trigonal Mg$_3$I$_5$Cl (space group #157) / r²SCAN+D3(BJ) / bulk modulus K 17 GPa